DFT results

1. tetragonal Cs2LiDyBr6 [P4/mmm]: PET-OMat-S (machine-learned potential) energy of formation -1.94 eV/atom
2. orthorhombic ordered Ga0.5Al0.5P0.25Sb0.5As0.25 [Pmm2]: WC energy of formation -0.24 eV/atom